DFT results

LDA predicts that MnAgCuAl (F-43m) (+2% biaxial strain in the (001) plane, other dimensions held) has a mean density of states in a window of roughly ±0.2 eV centred on EF of 0.357 states/eV per atom, a Fermi velocity averaged over the Fermi surface of 7.425 10⁵ m/s, a spin polarisation in the vicinity of the Fermi level of -7.70 %, a maximum local spin moment of 3.399 μ_B, a magnetocrystalline anisotropy energy E_MCA (positive favors an easy axis) of 0.003 meV per atom and a Ku of 0.031 MJ/m³.
rVV10 predicts that trigonal Mn2Rh3Ge (P-3m1) (at p = 6 GPa) has a mean density of states in a window of roughly ±0.2 eV centred on EF of 0.305 states/eV per atom, a spin polarisation in the vicinity of the Fermi level of 65.80 %, a maximum local spin moment of 3.637 μ_B, a magnetocrystalline anisotropy energy E_MCA (positive favors an easy axis) of 0.024 meV per atom, a Ku of 0.278 MJ/m³ and an orbital part of the moment on the most strongly magnetic element of 0.026 μ_B.
vdW-DF-C09 gives Y3GaSe2 (Immm) a mean density of states in a window of roughly ±0.2 eV centred on EF of 0.235 states/eV per atom.
PBEsol+SOC gives tetragonal WFe2Ni (P4/mmm) ((001)-plane biaxial strain: +1.6%, cell clamped out of plane) a mean density of states in a window of roughly ±0.2 eV centred on EF of 0.835 states/eV per atom, a maximum local spin moment of 1.087 μ_B and a maximum magnitude of the site-projected orbital moment of 0.039 μ_B.
HSE12+SOC predicts that orthorhombic MoWCo4Ni2 (Cmmm) ((010)-plane biaxial strain: +2.4%, cell clamped out of plane) has a mean density of states in a window of roughly ±0.2 eV centred on EF of 0.335 states/eV per atom.
r2SCAN gives cubic IrRu3 (Pm-3m) a mean density of states in a window of roughly ±0.2 eV centred on EF of 0.887 states/eV per atom and a Fermi velocity averaged over the Fermi surface of 6.566 10⁵ m/s.
LAK predicts that Li2CdIn (F-43m) has a mean density of states in a window of roughly ±0.2 eV centred on EF of 0.238 states/eV per atom and a Fermi velocity averaged over the Fermi surface of 11.71 10⁵ m/s.
HSE03 gives rhombohedral V2Mo3 (R-3m) a mean density of states in a window of roughly ±0.2 eV centred on EF of 0.510 states/eV per atom.
MS-PBEl predicts that LaGeBi2 (P4/mmm) (remark: doubtful) has a mean density of states in a window of roughly ±0.2 eV centred on EF of 0.632 states/eV per atom and a Fermi velocity averaged over the Fermi surface of 6.809 10⁵ m/s.
r2SCAN gives PdCu (R-3m) a mean density of states in a window of roughly ±0.2 eV centred on EF of 0.444 states/eV per atom and a Fermi velocity averaged over the Fermi surface of 6.593 10⁵ m/s.
LDA gives rhombohedral FePtF6 (R-3) a mean density of states in a window of roughly ±0.2 eV centred on EF of 0.319 states/eV per atom, a spin polarisation in the vicinity of the Fermi level of -99.95 % and a maximum local spin moment of 3.699 μ_B.
rev-vdW-DF2 predicts that hexagonal niobium monosulfide (P-6m2) (uniaxially strained by +0.75% along [1-100]) has a mean density of states in a window of roughly ±0.2 eV centred on EF of 0.632 states/eV per atom, a Fermi velocity averaged over the Fermi surface of 5.507 10⁵ m/s, an elastic strain energy of 0.580 meV per atom and a uniaxial stress (tension positive) of 1.645 GPa.
r2SCAN predicts that tetragonal Zr2TiSi2 (P4/mbm) has a mean density of states in a window of roughly ±0.2 eV centred on EF of 0.927 states/eV per atom.
PBEsol gives LaZnSi2 (P21/m) (-0.75% uniaxial strain along [100]) a mean density of states in a window of roughly ±0.2 eV centred on EF of 0.362 states/eV per atom, an elastic strain energy of 0.327 meV per atom and a uniaxial stress (tension positive) of -0.716 GPa.
HSEsol gives orthorhombic cobalt disilicide (Pnnm) a mean density of states in a window of roughly ±0.2 eV centred on EF of 0.211 states/eV per atom.
vdW-DF2 gives tetragonal cobalt distannide (I4/mcm) ((100) in-plane biaxial strain of -0.8%) a mean density of states in a window of roughly ±0.2 eV centred on EF of 0.692 states/eV per atom, an elastic strain energy of 1.141 meV per atom and an average of the two in-plane principal stresses (tension taken as positive) of -1.169 GPa.